Task: estimate the r²SCAN+U result for CaNiF4 (I4/mcm).
Answer: shortest Ni–F bond length 1.95 Å and shortest Ca–F bond length 2.33 Å

Q: What does DFT (r2SCAN) give for rubidium germanide (RbGe) (I41/acd)?
A: The minimum Ge–Ge interatomic distance is 2.57 Å and the shortest Rb–Ge bond length is 3.65 Å.

Task: estimate the r²SCAN+rVV10 result for Ba2CaBi2 (Ibam).
Answer: shortest Ca–Bi bond length 3.15 Å and shortest Ba–Bi bond length 3.50 Å

Q: What does r²SCAN+rVV10 give for C15H14O4 (P-1)?
A: The shortest H–O bond length is 0.98 Å, the shortest C–H bond length is 1.08 Å, the shortest C–O bond length is 1.23 Å and the minimum C–C interatomic distance is 1.38 Å.

Task: estimate the DFT (r2SCAN) result for Na2PuF6 (Immm).
Answer: shortest Pu–F bond length 2.19 Å and shortest Na–F bond length 2.39 Å

Task: estimate the DFT (r2SCAN) result for LaPt2In (P63/mmc).
Answer: shortest Pt–In bond length 2.78 Å and shortest La–Pt bond length 3.12 Å

Task: estimate the r²SCAN+U result for CuMnRuO6 (P-31c).
Answer: shortest Mn–O bond length 1.89 Å, shortest Ru–O bond length 1.92 Å and shortest Cu–O bond length 2.04 Å

Q: What does DFT (r2SCAN) give for Ca2(BO3)Cl (P21/c)?
A: The shortest B–O bond length is 1.38 Å, the shortest Ca–O bond length is 2.28 Å and the shortest Ca–Cl bond length is 2.86 Å.

Task: estimate the DFT (r2SCAN) result for MoZn6 (Fm-3m).
Answer: shortest Mo–Zn bond length 2.69 Å

Task: estimate the DFT (r2SCAN) result for Ca3(BO3)2 (Pnnm).
Answer: shortest B–O bond length 1.38 Å and shortest Ca–O bond length 2.30 Å

Task: estimate the DFT (r2SCAN) result for TaNb14Sb (P4/mmm).
Answer: minimum Nb–Nb interatomic distance 2.82 Å, shortest Ta–Nb bond length 2.86 Å and shortest Nb–Sb bond length 2.93 Å

Task: estimate the r²SCAN+rVV10 result for Li3Sr2USe6 (C2/m).
Answer: shortest Li–Se bond length 2.64 Å, shortest U–Se bond length 2.76 Å and shortest Sr–Se bond length 3.05 Å

Task: estimate the DFT (r2SCAN) result for W2CoPt8 (C2/m).
Answer: minimum Pt–Pt interatomic distance 2.71 Å, shortest W–Pt bond length 2.72 Å and shortest Co–Pt bond length 2.75 Å

Q: What does DFT (r2SCAN) give for NiPd2Cu6 (C2/m)?
A: The minimum Cu–Cu interatomic distance is 2.51 Å and the shortest Ni–Pd bond length is 2.56 Å.

Q: What does DFT (r2SCAN) give for CaIrGaAl3 (Pmma)?
A: The shortest Ir–Al bond length is 2.37 Å, the shortest Ir–Ga bond length is 2.71 Å and the shortest Ca–Ir bond length is 2.94 Å.

Q: What does DFT (r2SCAN) give for SnSbO2Br (Cmcm)?
A: The shortest Sb–O bond length is 2.14 Å, the shortest Sn–O bond length is 2.41 Å and the shortest Sn–Br bond length is 3.27 Å.

Task: estimate the DFT (r2SCAN) result for Pt5Ge2 (C2/c).
Answer: shortest Pt–Ge bond length 2.47 Å

Q: What does DFT (r2SCAN) give for Zr2Al3 (P4/m)?
A: The shortest Zr–Al bond length is 2.81 Å and the minimum Al–Al interatomic distance is 2.88 Å.

Task: estimate the DFT (r2SCAN) result for LaPdAgSn2 (P4/nmm).
Answer: shortest Pd–Sn bond length 2.61 Å, shortest Ag–Sn bond length 2.79 Å and shortest La–Sn bond length 3.47 Å

Task: estimate the r²SCAN+rVV10 result for C16H13FO2S (P-1).
Answer: shortest C–H bond length 1.08 Å, shortest C–F bond length 1.36 Å, minimum C–C interatomic distance 1.37 Å, shortest C–O bond length 1.37 Å and shortest O–S bond length 1.50 Å

Q: What does DFT (r2SCAN) give for CaNiGe2 (Cmcm)?
A: The shortest Ni–Ge bond length is 2.32 Å and the shortest Ca–Ge bond length is 3.13 Å.

Q: What does DFT (r2SCAN) give for CaBi2UO8 (Cmmm)?
A: The shortest U–O bond length is 2.04 Å, the shortest Bi–O bond length is 2.17 Å and the shortest Ca–O bond length is 2.30 Å.

Q: What does r²SCAN+rVV10 give for ZnHSe (C2/m)?
A: The minimum H–H interatomic distance is 0.75 Å and the shortest Zn–Se bond length is 2.44 Å.

Task: estimate the DFT (r2SCAN) result for Sc4P3S (Cmmm).
Answer: shortest Sc–P bond length 2.62 Å and shortest Sc–S bond length 2.67 Å